Q: What does RPBE at r2SCAN's lattice give for the Oᵢ–Pt_Si center in Si (defect charge 0, Cs point symmetry)?
A: The mean distance from O to 2 Si neighbours (for the defect's O, 64-site cell, one k-point) is 1.643 Å.